r²SCAN predicts that Re (space group P6₃/mmc) (stretched along [2-1-10], otherwise unconstrained) (remark: in r2SCAN the structure is unstable, or nearly so, even before it's strained; the structure may change to another form before the highest stress) has a bond length d of the most stretched Re–Re pair at a tensile strain of 8.1% of 2.980 Å, a bond length d of the most stretched Re–Re pair at a tensile strain of 8.8% of 2.998 Å, a bond length d of the most stretched Re–Re pair at a tensile strain of 10% of 3.032 Å, a bond length d of the most stretched Re–Re pair at a tensile strain of 12.5% of 3.101 Å, a bond length d of the most stretched Re–Re pair at a tensile strain of 14.2% of 3.147 Å and a bond length d of the most stretched Re–Re pair at a tensile strain of 15% of 3.170 Å.